DFT results

InB3Sb2As2 in R3m, no. 160 by PET-OMAD-S (machine-learned potential) => average volume per atom 19 Å³/atom
W2TaMo3 in P2/m, no. 10 by GGA-PBEsol => average volume per atom 16 Å³/atom
Sc2GaAlN4 in P4/mmm by r²SCAN => average volume per atom 10 Å³/atom
CaMg2PdPt in Cmcm by PET-MAD-S 1.6 (machine-learned potential) => average volume per atom 21 Å³/atom
InGaS2 in R3m, no. 160, -1% biaxial strain in the (0001) plane by rev-vdW-DF2 => average volume per atom 24 Å³/atom
FeMn3B2 in Fmm2, no. 42, +2% biaxial strain in the (001) plane by rMS-RPBEl => average volume per atom 9 Å³/atom
Ga3AlN4 in Amm2, no. 38, -1.5% uniaxial strain along [001] by PET-OMat-S (machine-learned potential) => average volume per atom 11 Å³/atom
Be4ZrTi in Immm, -1% biaxial strain in the (001) plane by PET-MAD-S 1.6 (machine-learned potential) => average volume per atom 12 Å³/atom
ZrTi2MoGe2 in P4mm, no. 99 by PET-OMat-S (machine-learned potential) => average volume per atom 17 Å³/atom
Li2ScTlS2Se2 in P1, no. 1, -1.5% uniaxial strain along [010] by PET-MAD-S 1.6 (machine-learned potential) => average volume per atom 25 Å³/atom
AgAu2TeSe3I in Cm, no. 8 by GGA-PBEsol => average volume per atom 27 Å³/atom
Ni3In in P63/mmc, no. 194 by r²SCAN => average volume per atom 13 Å³/atom
InGa4PAs4 in R3m, no. 160 by GGA-PBEsol => average volume per atom 23 Å³/atom
InSbSeTe2 in C2/m, no. 12 by rVV10 => average volume per atom 32 Å³/atom
Ta2NbAsSb2 in Amm2 by r²SCAN => average volume per atom 20 Å³/atom
RuAl7 in Cmmm, no. 65 by r²SCAN => average volume per atom 15 Å³/atom